Calculated properties

ordered PbSnSe0.75Te1.25 (Cm), Ge(Pb) center (site 1 of 3), 1 out of 8 | MACE-MPA-0 (machine-learned potential) | substitution energy E_sub 0.81 eV
Ta4FeCu (P4/mcc), Al(Fe) center, 1 out of 4 | r2SCAN | substitution energy E_sub -0.49 eV
Ca2Bi2O7 (Imma), Mo(Bi) center (site 2 of 2), 1 out of 8 | HSE06 | substitution energy E_sub -4.39 eV
ordered MoGe0.75Si1.25 (P4mm), Nb(Mo) center (site 4 of 4), 1 out of 16 | HSE06 | substitution energy E_sub 0.04 eV
HfZrNi2Ge4 (P4mm), W substituting for Zr, 1 in 4 | MS0 (remark: doubtful: it includes the strain energy of another functional's geometry) | substitution energy E_sub 2.72 eV
CsBiN (C2/m), As(N) center, 1 out of 8 | LDA (remark: doubtful: it includes the strain energy of another functional's geometry) | substitution energy E_sub 1.42 eV
CaYAgS3 (C2/m), As(S) center (next to 4 Ag and 2 Y), 1 out of 18 | r2SCAN | substitution energy E_sub 2.07 eV
L12 NbRu3, Re(Nb) center, 1 out of 8 | PET-OMAD-S (machine-learned potential) | substitution energy E_sub 0.49 eV